ωB97M-V/SMD//B3LYP-D4 with no outer waters gives aqueous [TaO(C2HO4)(C2O4)(H2O)2] (pentagonal bipyramidal, singlet, ligand bound by 4 carboxyl O, protonated at carboxyl O; ligand, in any protonation state: oxalate) an intrinsic atomic orbital (IAO) charge of the Ta atom of 1.93 e, a total IAO charge on coordinated C₂HO₄ of -0.42 e, a total IAO charge on coordinated C₂O₄ of -1.23 e, an average intrinsic atomic orbital (IAO) charge per coordinated water molecule of 0.20 e, a q_IAO(O_oxo) of -0.69 e and an IAO charge on the most positive H of 0.457 e.
ωB97M-V/SMD//B3LYP-D4 with no outer waters gives aqueous [Ta(C3H6NO3)(OH)4] (octahedral, singlet, ligand bound by 1 alcohol O and 1 carboxyl O, protonated at amine N; ligand, in any protonation state: L-serinate) an intrinsic atomic orbital (IAO) charge of the Ta atom of 1.97 e, an intrinsic atomic orbital charge on the L-serinate ligand of -0.24 e, an average intrinsic atomic orbital (IAO) charge per OH ligand of -0.43 e and an IAO charge on the most positive H of 0.412 e.